DFT results

HSE06 predicts that CuAuI₂ (space group I4̄2d, #122) has a computed E_gap of 1.52 eV.